DFT results

When LiAl₅O₂N₄ (Pmc2₁) is calculated with r2SCAN, the modulus of elasticity in shear is 99 GPa and the Young's modulus of elasticity is 246 GPa.
When Sr₁₆Bi₇PdPtSc₇O₄₈ (P1) is calculated with r2SCAN, the modulus of elasticity in shear is 76 GPa and the Young's modulus of elasticity is 194 GPa.
We ran r2SCAN on BaTb2S4 (Pnma) and found that its modulus of elasticity in shear is 34 GPa and its Young's modulus of elasticity is 87 GPa.
When Ti₄Os₅Ge (R3̄m) is calculated with r2SCAN, the modulus of elasticity in shear is 147 GPa and the Young's modulus of elasticity is 372 GPa.